First-principles data

Formula; Symmetry; Case; expt.; Method; Remark; Result
SrCuO2; Cmcm; -; -; r2SCAN; -; "electronic density of states near the Fermi level (within about 0.2 eV) 0.361 states/eV per atom; electron spin polarization in an energy window around EF -68.53 %; maximum spin magnetic moment on a single atom 0.566 μB"
Nb2MoS6; -; sheet; -; r2SCAN; -; electronic density of states near the Fermi level (within about 0.2 eV) 0.688 states/eV per atom
Ag4 Mg2 Sr1; I4/mmm, No. 139; -; -; LDA; doubtful: it includes the strain energy of another functional's geometry; formation energy -0.24 eV per atom
Hf3 O8 Zr1; P-4m2, No. 115; -3% biaxial strain in the (110) plane; -; PBEsol; -; "ΔE vs. the undeformed cell 31.48 meV per atom; direction-averaged in-plane stress σip (positive for tension) -16.23 GPa"
Ga2 Se1 Te1; P-6m2, No. 187; P-6m2 order with 33% unlike pairs; -; rev-vdW-DF2; -; cell volume per atom 27.6 Å^3/atom
Ge1 Ni1 Pd1 Y2; Imm2, No. 44; -; -; PBEsol; -; formation energy -0.78 eV per atom
TiMo3Si2C6; P3m1; -; -; HSE06; doubtful: it includes the strain energy of another functional's geometry; formation energy 0.24 eV per atom
Co1 Ga4 Sc5; P4/mmm, No. 123; -; -; PBEsol; -; "electronic density of states near the Fermi level (within about 0.2 eV) 0.437 states/eV per atom; electron spin polarization in an energy window around EF 2.24 %; maximum spin magnetic moment on a single atom 0.784 μB; magnetocrystalline anisotropy energy (positive for an easy axis) 0.000 meV per atom; uniaxial magnetocrystalline anisotropy constant Ku (positive for easy axis) 0.002 MJ/m³; orbital magnetic moment of the most magnetic element 0.038 μB"
OsCl4; Cmmm; -; -; rev-vdW-DF2; doubtful: the gap is so narrow that the bands may be inverted; effective mass of electrons 1.82 mₑ
C2H12Ga2N2; P21/c, No. 14; -; -; LDA; -; effective mass of electrons 0.97 mₑ
C8H6O4; P-1; at 2 GPa; -; HSE06+D3(BJ); -; computed min. direct gap 3.670 eV
kesterite Cu2ZnSiS4; I-4; -; Cu2ZnSiS4 (α): band gap 3.0 eV (approximate value); HSE06; -; computed band gap Eg 2.98 eV
rutile chromium dioxide; -; -; -; r2SCAN; not the ground state; "electronic density of states near the Fermi level (within about 0.2 eV) 0.375 states/eV per atom; maximum spin magnetic moment on a single atom 1.714 μB"
Magnéli phase V9O17; -; +1.5% biaxial strain in the (001) plane; -; LAK; -; magnetic moment per atom 0.42 μB per atom
As3 Nb2 P3 Ta3 V1; C2, No. 5; +3% uniaxial strain along [001]; -; r2SCAN; -; "unit-cell parameter a 4.769 Å; b-axis length 11.40 Å; unit-cell edge length c 7.747 Å; density 9.177 g/cm3; nearest-neighbor distance averaged over all atoms 2.533 Å; shortest bond length from As to its first coordination sphere 2.551 Å"
Co2 Y1 Zr1; P4/mmm, No. 123; -; -; r2SCAN; -; "second-order elastic constant C11 202.6 GPa; second-order elastic constant C12 55.19 GPa; second-order elastic constant C13 53.66 GPa; second-order elastic constant C33 202.7 GPa; second-order elastic constant C44 53.03 GPa; VRH Poisson's ratio 0.250"
Ca1 Ga2 Li2 Y1; P-3m1, No. 164; -; -; PBEsol; -; cell volume per atom 21.8 Å^3/atom
Al1 Mg2 Zn1; P63/mmc, No. 194; -; -; SevenNet-l3i5 (machine-learned potential); -; "Hill-averaged shear modulus GH 8.64 GPa; E_VRH 24.29 GPa; second-order elastic constant C11 65.75 GPa; second-order elastic constant C12 56.01 GPa; second-order elastic constant C13 27.39 GPa; second-order elastic constant C33 49.79 GPa"
C2 Fe2 Sm1; I4/mmm, No. 139; -; -; PBEsol+DMFT; 4f levels left out; computed band gap Eg 0.00 eV
Al3 Co4 Cr1; P4/mmm, No. 123; -; -; r2SCAN; -; formation energy -0.37 eV per atom
Al3 In1 Te4; P63mc, No. 186; -; -; SCAN; doubtful: it includes the strain energy of another functional's geometry; formation energy -0.41 eV per atom
Si5 Sn1; C222, No. 21; -; -; MACE-MPA-0 (machine-learned potential); -; formation energy 0.09 eV per atom
Cs2Ag2HfSe4; C222; -; -; LDA; doubtful: it includes the strain energy of another functional's geometry; formation energy -0.97 eV per atom
LaCoC2; P4/nmm; on the lattice of ScCoC2; -; LDA; -; electronic density of states near the Fermi level (within about 0.2 eV) 0.374 states/eV per atom